Calculated properties

LiMg5B10C2 (space group Amm2)
functional: r2SCAN meta-GGA
mass density: 2.67 g/cm³
decomposition energy ΔE_d (compound minus competing phases): 49 meV per atom
cohesive energy: 5.02 eV/atom
DOS(E_F): 0.16 per eV per atom

tetragonal Rh₃AgIn₄ (space group P4/mmm), gap: HSE06
functional: an index that was given by hand
remark: with an index that was given by hand
mask ΔBF between two pitches: 14.1 nm
thickness for OD 3 at 193 nm: 57 nm
dense-line contrast of the mask: 92.7 %
193 nm refractive index (RI) of the film: 0.95
k_film(193 nm): 2.00

tetragonal AgCuZnAlS₄ (space group I-4)
functional: r2SCAN+rVV10
shear modulus G: 20 GPa
E-modulus: 56 GPa

orthorhombic Sr₃Pd (space group Pnma)
functional: r2SCAN meta-GGA
formation energy per atom: -0.35 eV/atom

half-Heusler TaCoSn (space group F-43m), (210) surface, no spin
functional: r2SCAN meta-GGA
surface formation energy: 2.61 J/m2

MoAs2Te2 (space group R3m)
functional: r2SCAN+rVV10
magnetic moment per atom: 0.00 μB per atom

cubic K₆Cd₃V₄S₁₆ (space group I-43d), temperature: 300
functional: r2SCAN meta-GGA
r2SCAN BTE lattice thermal conductivity along c at 300 K: 0.48 W/m·K

rhombohedral Ti₄VC₅ (space group R-3m)
functional: r2SCAN meta-GGA
atomic volume: 9.9 Å³/atom

rhombohedral LiHoS₂ (space group R-3m), carriers: electrons
functional: PBEsol, with the gap widened to HSE06's
remark: 4f levels left out
electronic dielectric constant with a scissor shift to the HSE06 band gap: 5.4
ε_static (E_g widened to the HSE06 value): 19.5

cubic SrVO₃ (space group Pm-3m)
functional: r2SCAN meta-GGA
root-mean-square Fermi speed ⟨v_F²⟩^(1/2): 4.14 10⁵ m/s
plasma energy along the a direction: 3.27 eV
plasma energy along the b direction: 3.27 eV
plasma frequency for light polarized along c: 3.27 eV

ScMgCuAu (space group F-43m)
functional: r2SCAN meta-GGA
electrical resistivity at 300 K: 14.9 uOhm cm

rhombohedral CsY₄BiTe₄ (space group R-3m)
functional: r2SCAN meta-GGA
B_0: 44 GPa

hexagonal LaNb₃S₆ (space group P6₃22), temperature: 900, bands: hse06, carriers: holes, doping: 19
functional: AMSET without the carriers' screening of phonons (r2SCAN's bands fitted to HSE06's, with spin-orbit coupling)
AMSET thermopower at 900 K for 10¹⁹ cm⁻³ hole doping: 445 μV K⁻¹
p-type PF_max (AMSET, 900 K): 19.7 μW/(cm K²)
maximum p-type power factor along the best axis at 900 K from AMSET: 27.8 μW/(cm K²)
p-type power factor anisotropy at 900 K (AMSET, best-axis peak over worst-axis value at the same doping): 7.6
p-type zT_max at 900 K for an assumed κ_lat: 0.96

ZrI2 (space group Pmn21)
functional: r2SCAN meta-GGA
formation energy per atom: -1.04 eV/atom
experiment: ZrI2 (phase not stated): formation enthalpy -62 kcal/mol (298 K)

hexagonal Sn₂WSe₂ (space group P6₃/mmc)
functional: r2SCAN meta-GGA
spectral bandwidth of optical hyperbolicity: 0.33 eV
CIELAB chroma C*_ab: 6
L*: 78
red–green coordinate a*: 5
b*: 4
minimum plasma frequency over polarization directions: 0.32 eV

tetragonal Gd₂MnN₂ (space group I4/mmm)
functional: r2SCAN meta-GGA
B_0: 133 GPa

ReB3 (space group P63/mmc)
functional: r2SCAN meta-GGA
atomic volume: 8.9 Å³/atom

hexagonal SnTa₂MoSe₃S₃ (space group P6₃)
functional: HSE06 hybrid DFT
computed band-gap energy: 1.14 eV

orthorhombic YB₂C (space group Pbam)
functional: r2SCAN meta-GGA
B_0: 185 GPa

CdZnSi2As4 (space group I-4)
functional: r2SCAN meta-GGA
electronic contribution to the dielectric constant from r2SCAN: 11.29

rhombohedral AlSi₃C₃N (space group R3m)
functional: HSE06 hybrid DFT
N_v*K* for holes (HSE06): 3.2
m_h* in the lightest direction (HSE06): 0.81 m₀
minimum vertical separation between the two highest valence bands near the VBM (HSE06): 0.01 eV
assured N_v*K* for holes (HSE06): 3.2
assured valence-band density of states effective mass at the HSE06 level: 2.63 m₀

Ni3CuBe4 (space group Im-3m)
functional: r2SCAN meta-GGA
r2SCAN electron-phonon resistivity at 300 K in the lowest-resistivity direction: 8.45 uOhm cm
resistivity ratio of the least conductive to the most conductive direction at the r2SCAN level: 1.00
ρ_ph(77 K) from Ziman's formula with r2SCAN: 0.87 uOhm cm
temperature coefficient of resistivity (TCR) due to electron-phonon scattering at 300 K: 0.419 % per K
electron transport lifetime τ_tr at 300 K (Drude model, r2SCAN): 17.4 fs
intraband plasma energy at the r2SCAN level: 5.77 eV

Li3Be3As2P (space group P4/nmm)
functional: r2SCAN meta-GGA
B_0: 59 GPa

trigonal V₂Si₃O₉ (space group P321)
functional: r2SCAN+U
formation energy per atom: -2.88 eV/atom

orthorhombic PdPtS₂ (space group Pmmm), temperature: 300
functional: HSE06 hybrid DFT
largest eigenvalue of the κ_l tensor at 300 K (HSE06 + BTE): 87.59 W/m·K
average isotopically pure lattice thermal conductivity at 300 K (BTE, HSE06): 74.08 W/m·K
fraction of the scattering of heat-carrying phonons arising from four-phonon (4ph) processes in an HSE06 Boltzmann transport calculation at 300 K: 8.0 %
MFP below which phonons contribute 50% of κ_lat at 300 K (HSE06, BTE): 182.4 nm
lattice thermal conductivity along the a axis at 300 K from the Boltzmann transport equation with HSE06: 57.32 W/m·K
κ_lat along the b axis at 300 K from the phonon Boltzmann equation in HSE06: 87.59 W/m·K

tetragonal Ag₂HgZn₂ (space group I4/mmm)
functional: r2SCAN+rVV10
mass density: 10.90 g/cm³
decomposition energy ΔE_d (compound minus competing phases): 76 meV per atom
cohesive energy: 2.06 eV/atom
DOS(E_F): 0.27 per eV per atom

rhombohedral CuMoO₂ (space group R-3m), temperature: 300, mass of: Cu, mass: 23.0
functional: Boltzmann equation in r2SCAN+U, with Cu's mass set to 23
remark: without scattering by spins
average lattice thermal conductivity at 300 K (BTE, r2SCAN+U) with the atomic mass of one element changed: 24.45 W/m·K
largest principal value of the r2SCAN+U BTE lattice thermal conductivity tensor at 300 K after mass substitution on one element: 29.32 W/m·K
smallest principal value of the lattice thermal conductivity tensor at 300 K from the Boltzmann transport equation with r²SCAN+U and a modified mass for one element: 22.01 W/m·K
κ_L,max/κ_L,min at 300 K with the mass of one element modified (r²SCAN+U, BTE): 1.33
average κ_L without isotope scattering at 300 K (r2SCAN+U BTE, one element's mass changed): 25.81 W/m·K
lattice thermal conductivity along the a axis at 300 K from the Boltzmann transport equation using r²SCAN+U, with the mass of one element altered: 22.01 W/m·K

PbNb2O6 (space group P-31c), start: r²SCAN, carriers: holes
functional: G₀W₀@r2SCAN
single-shot GW effective mass of holes in the lightest direction: 0.79 m₀
G0W0 hole effective mass along the heaviest direction: 0.90 m₀
assured G0W0 hole DOS effective mass: 0.85 m₀
N_v*K* (holes, G_0W_0): 1.0
assured Fermi surface complexity factor for holes from G0W0: 1.0

rhombohedral IOCl (space group R-3)
functional: HSE06+D3
atomic volume: 25.5 Å³/atom

trigonal Rb₃Sc(PO₄)₂ (space group P-3m1)
functional: HSE06 hybrid DFT
computed band-gap energy: 6.21 eV

Cs3VTe3S (space group Pnma), temperature: 300
functional: Boltzmann equation in r2SCAN+rVV10
r2SCAN BTE lattice thermal conductivity at 300 K, averaged over x, y and z: 0.29 W/m·K
lattice contribution to the thermal conductivity along the least conducting axis at 300 K, calculated by solving the BTE with the r²SCAN functional: 0.28 W/m·K
ratio of κ_L in the most conductive direction to that in the least conductive at 300 K (Boltzmann transport, r²SCAN): 1.04
mean fractional phonon linewidth ⟨Γ/ω⟩ at T = 300 K from vdW-corrected r²SCAN: 4.5 %
coherence fraction κ_C/(κ_P + κ_C) at 300 K in vdW-corrected r2SCAN: 32 %

calcite-type gallium orthoborate, temperature: 300, grain: 20
functional: DFT (PBEsol)
phonon thermal conductivity κ_ph in the best heat-conducting direction at 300 K (Boltzmann transport, PBEsol functional): 16.48 W/m·K
average lattice thermal conductivity of the isotopically pure crystal at 300 K (BTE, PBEsol): 16.31 W/m·K
4ph share of the total scattering rate of heat-carrying phonons in a PBEsol phonon BTE calculation at 300 K: 3.3 %
phonon mean free path at 50% cumulative lattice thermal conductivity at 300 K (BTE, PBEsol): 35.9 nm
lattice thermal conductivity along the a axis at 300 K from the Boltzmann transport equation with the PBEsol functional: 15.83 W/m·K
b-axis lattice thermal conductivity κ_lat at 300 K (PBEsol, phonon BTE): 15.83 W/m·K